DFT results

Calculations on Cu2NpRuO8 in Cmmm with r2SCAN+U yield a mean Bader charge on copper atoms of 1.33 e, a mean Bader charge on neptunium atoms of 2.83 e, a mean Bader charge on ruthenium atoms of 2.20 e and a mean Bader charge on oxygen atoms of -0.96 e.
With r2SCAN, we obtain for ScNi2Zn10 in #63 a mean Bader charge on scandium atoms of 1.57 e, a mean Bader charge on nickel atoms of -0.50 e and a mean Bader charge on zinc atoms of -0.06 e.